| formula | symmetry | functional | result |
|---|---|---|---|
| Na3MnSn3Se8 | R-3m | r2SCAN+rVV10 | 3d-projected local density of states at the Fermi level per eV per manganese atom 0.52; 5s-projected local density of states at the Fermi level per eV per tin atom 0.26; 5p-projected local density of states at the Fermi level per eV per tin atom 0.028; 4p-projected local density of states at the Fermi level per eV per selenium atom 0.30 |
| monoclinic Nb2V2W3 | C2/m | r2SCAN meta-GGA | 4d-projected local density of states at the Fermi level per eV per niobium atom 0.58; 3d-projected local density of states at the Fermi level per eV per vanadium atom 1.08; 5d-projected local density of states at the Fermi level per eV per tungsten atom 0.41 |
| tetragonal Mg2NbIr5B2 | P4/mbm | r2SCAN meta-GGA | 4d-projected local density of states at the Fermi level per eV per niobium atom 1.11; 5d-projected local density of states at the Fermi level per eV per iridium atom 0.22; 2p-projected local density of states at the Fermi level per eV per boron atom 0.083 |
| tetragonal W2Fe5SiB2 | P4/mbm | r2SCAN meta-GGA | 5d-projected local density of states at the Fermi level per eV per tungsten atom 0.78; 3d-projected local density of states at the Fermi level per eV per iron atom 0.77; 3p-projected local density of states at the Fermi level per eV per silicon atom 0.059; 2p-projected local density of states at the Fermi level per eV per boron atom 0.070 |
| cubic LiRh2Ga | Fm-3m | r2SCAN meta-GGA | 4d-projected local density of states at the Fermi level per eV per rhodium atom 0.73; 4s-projected local density of states at the Fermi level per eV per gallium atom 0.070; 4p-projected local density of states at the Fermi level per eV per gallium atom 0.33 |
| tetragonal CaYIrAg | P4mm | r2SCAN meta-GGA | 3d-projected local density of states at the Fermi level per eV per calcium atom 0.35; 4d-projected local density of states at the Fermi level per eV per yttrium atom 0.57; 5d-projected local density of states at the Fermi level per eV per iridium atom 0.44; 4d-projected local density of states at the Fermi level per eV per silver atom 0.032 |
| tetragonal Y3VPd12 | P4/mmm | r2SCAN meta-GGA | 4d-projected local density of states at the Fermi level per eV per yttrium atom 0.27; 3d-projected local density of states at the Fermi level per eV per vanadium atom 1.61; 4d-projected local density of states at the Fermi level per eV per palladium atom 0.17 |
| La2AgC2 | C2/c | r2SCAN meta-GGA | 5d-projected local density of states at the Fermi level per eV per lanthanum atom 0.78; 4f-projected local density of states at the Fermi level per eV per lanthanum atom 0.097; 4d-projected local density of states at the Fermi level per eV per silver atom 0.028; 2p-projected local density of states at the Fermi level per eV per carbon atom 0.26 |